Computed values

When the gas-phase reaction AlH3(NMe3) + H2O → AlH2(OH)(NMe3) + H2 is calculated with PBE0-D3(BJ) (remark: not checked against measurements), the reaction enthalpy at 298 K is -112.2 kJ/mol and the reaction entropy at 298 K and 1 bar is -13 J/(mol K).
We ran transition-state theory on optB88-vdW//r2SCAN+rVV10 on the reaction [C2H5S]* + MoO2Cl2 → Cl* + [C2H5S]MoO2Cl at a full inhibitor layer of ethanethiol (bound by EtSH + OH* → C2H5S* + H2O; 4.5 per nm²) on non-crystalline Al2O3 with 7.2 surface OH groups per square nanometer (1.11 nm² supercell, gas pressure 10 Pa) (remark: not checked against measurements; one patch of a glass that a learned potential made; the slab has a lower form; with estimated vibrations) and found that its log10 of the net rate per site in s⁻¹, ignoring competing reactions (250 °C) is 2.1, its log10 of the net rate per site in s⁻¹, ignoring competing reactions (400 °C) is 1.2 and its log10 of the net rate per site in s⁻¹, ignoring competing reactions (550 °C) is 0.7.
We ran a collision-limit estimate on CCSD(T)//PBE0-D3(BJ) on the gas-phase reaction ZrCl3(NEt2) → ZrCl2(NEt2) + Cl (remark: not checked against measurements) and found that its log10 of an upper bound on the high-pressure rate constant in s⁻¹ (200 °C) is -36.2, its log10 of an upper bound on the high-pressure rate constant in s⁻¹ (300 °C) is -26.8 and its log10 of an upper bound on the high-pressure rate constant in s⁻¹ (400 °C) is -20.3.
We ran RPBE on diffusion of Co-site Mo via Co vacancies in hcp Co (path: the lowest for long-range travel) (remark: a rival form or path lies close; this method missed its lab check) and found that its lowest principal value of the saddle's elastic dipole less the ground state's orientation average (positive if it expands the crystal) is -1.4 eV, its middle principal value of the saddle's elastic dipole less the ground state's orientation average (positive if it expands the crystal) is 3.9 eV and its highest principal value of the saddle's elastic dipole less the ground state's orientation average (positive if it expands the crystal) is 6.6 eV.